r2SCAN ΔSCF on r2SCAN+rVV10 geometries predicts that a surface Zr atom (bonded to 6 O, and to O of the adsorbate; 1.5 Å below the adsorbate-free surface's top heavy atom) beside the adsorbed product of the step O-Zr(NEtMe)3* + H2O → O-Zr(NEtMe)2(OH)* + HNEtMe (earlier: Zr(NEtMe)4 binds at O-H and loses NEtMe as HNEtMe) on hydroxylated monoclinic ZrO<sub>2</sub>(-111) surface (4.5 bridging OH/nm²) (surface concentration Γ = 0.75 nm⁻²) (remark: its lab check passed, but had no case like this; the product may have lower forms; less sure for a transition metal in a compound) has a Zr 3d5/2 binding energy shift relative to the substrate peak of 0.00 eV, a Zr 3d5/2 core-level shift excluding final-state screening, relative to the same line of the substrate of -0.09 eV and a Zr 3d5/2 core-level shift from the substrate line (final-state part only) of 0.09 eV.